r2SCAN gives Al₄PAs₃ [Amm2] a hole mass (harmonic mean over directions) of 0.287 m_e, a shear modulus (Hill average) of 46.86 GPa, a Young's modulus (Hill average) of 117.6 GPa, a Poisson's ratio (Hill average) of 0.255 and a Vickers hardness (empirical estimate) of 7.076 GPa.
rVV10 gives PbGeBr₄ [C2/m] (remark: doubtful) a hole mass (harmonic mean over directions) of 0.837 m_e.
rVV10 gives CH₇N₇O₄ [Pc] (+0.75% (001) biaxial strain) (remark: doubtful) a hole mass (harmonic mean over directions) of 4.720 m_e.
PBEsol predicts that PbZn₃S₂Se₂ [Pmm2] has a hole mass (harmonic mean over directions) of 0.328 m_e.
PBEsol gives Sr₄Hf₃O₁₀ [I4/mmm] (-1% (110) biaxial strain) a hole mass (harmonic mean over directions) of 1.333 m_e, an energy relative to the unstrained cell of 2.799 meV/atom and a mean in-plane stress, positive in tension of -2.983 GPa.
PBEsol predicts that K₂PtI₆ [P4/mnc] has a hole mass (harmonic mean over directions) of 0.601 m_e.
r2SCAN+D3(BJ) predicts that C₂H₆Zn [P2₁/c] (under an applied pressure of 3 GPa) (remark: doubtful) has a hole mass (harmonic mean over directions) of 1.669 m_e.
PBEsol predicts that LaYO3 [P-6m2] (+1.6% biaxial strain in the (0001) plane, other dimensions held) has a hole mass (harmonic mean over directions) of 1.617 m_e, an energy relative to the unstrained cell of 6.921 meV/atom and a mean in-plane stress, positive in tension of 3.444 GPa.